First-principles data

SiMe3(NMe2) adsorbed on bare cubic TaN(100), distorted, intact molecule, surface coverage 0.65 nm^-2 by vdW-DF2 (remark: the thin slab distorts; the surface is metastable, as it has a lower form; at best metastable, as a reacted form is lower in r2SCAN+rVV10) => shortest bond from adsorbate N to surface Ta 2.70 Å